Computed values

Task: estimate the r²SCAN result for Li4CaB2O6 (Pnnm).
Answer: elastic constant (C44) 28.1 GPa, elastic constant (C55) 33.5 GPa and elastic constant (C66) 65.0 GPa

Task: estimate the r²SCAN result for Ni2LaGe3 (I4/mmm).
Answer: interband ε2 (3 eV) 13 and interband ε2 (5 eV) 9.8

Q: What does r²SCAN+U shifted to the HSE06 gap give for monoclinic trirutile Ta2CrO6?
A: The refractive index at long wavelengths is 2.60, the electronic permittivity is 6.76, the refractive index at 589 nm is 1.48, the birefringence at long wavelengths is 0.223, the birefringence at 589 nm is 1.683 and the onset of direct absorption at 1 per μm is 1.59 eV.

Task: estimate the r²SCAN result for Ni4Pt7Al (P-1).
Answer: net magnetic moment 0.4 μB per atom

Q: What does r²SCAN give for Fe5Ag3Sr6O10Se4 (C222)?
A: The formation energy is -1.9 eV per atom.

Task: estimate the r²SCAN+rVV10 result for SnGaSe (R-3m).
Answer: interband ε2 (3 eV) 4.4 and interband ε2 (5 eV) 13

Task: estimate the r²SCAN shifted to the HSE06 gap + SOC result for K2UO2S2 (C2/m).
Answer: refractive index at 589 nm (at 19° from a) 1.94, refractive index at 589 nm (at 12° from c) 2.22 and refractive index at 589 nm (along b) 2.57

Task: estimate the r²SCAN result for La2Rh3Au4 (Fmmm).
Answer: states at Fermi level with spin-orbit coupling 0.59 per eV per atom

Task: estimate the r²SCAN+rVV10 result for Ho2LaRb3Se6 (C2/m) (remark: 4f levels left out).
Answer: energy above hull 7 meV/atom and density 5.35 g/cm³

Q: What does r²SCAN+U+rVV10 give for CsCrN6H18Cl4O8 (R-3)?
A: The electrons per atom (filled shells, Cs 5p) is 6.0, the band centre from the valence band top (filled shells, Cs 5p) is -5.25 eV, the electrons per atom (filled shells, Cr 3d) is 4.2, the band centre from the valence band top (filled shells, Cr 3d) is -1.03 eV, the electrons per atom (filled shells, O 2p) is 4.7 and the band centre from the valence band top (filled shells, O 2p) is -2.74 eV.

Q: What does r²SCAN+rVV10 give for Sn2AgTeS3 (R-3m)?
A: The volume is 26 Å³ per atom.

Task: estimate the r²SCAN result for Sn2Co4ScGe4 (I-42m).
Answer: states at the Fermi level per eV per atom of its element (Sc 3d) 0.60, states at the Fermi level per eV per atom of its element (Co 3d) 0.69, states at the Fermi level per eV per atom of its element (Sn 5s) 0.016, states at the Fermi level per eV per atom of its element (Sn 5p) 0.20, states at the Fermi level per eV per atom of its element (Ge 4s) 0.042 and states at the Fermi level per eV per atom of its element (Ge 4p) 0.18

Task: estimate the r²SCAN result for Ru3Ta2Zr (P4/mmm).
Answer: plasma frequency 3.86 eV, rms Fermi velocity 3.65 ×10⁵ m/s, resistivity times mean free path 14.2 ×10⁻¹⁶ Ω m², lowest plasma frequency 2.83 eV, highest plasma frequency 4.29 eV and resistivity times mean free path along best axis 11.9 ×10⁻¹⁶ Ω m²

Task: estimate the r²SCAN result for Ba3Gd4O9 (R3).
Answer: mean electron effective mass 0.76 electron masses

Task: estimate the r²SCAN result for ZnPd4Mn (C2/m).
Answer: calculated band gap 0.0 eV

Q: What does r²SCAN give for MoDyO4F (P21/c)?
A: The mean electron effective mass is 3.80 electron masses.